{"compound": "ZnSb2", "space_group": "Pa-3, cubic", "system": "(001) facet, 13.1 Å thin film", "method": "DFT (LDA)", "surface energy [J/m²]": 0.47}
{"compound": "NbW3S7Se", "space_group": "P3m1, trigonal", "system": "antimony dopant on a sulfur site (Sb_S) (site 1 of 7), substitution level 1/21", "method": "r²SCAN+D3(BJ)", "remark": "doubtful: the average over energy may be far from the value at the Fermi level itself, and can even change the other way", "density of states within about 0.4 eV of the Fermi level [states/eV per atom]": 0.188}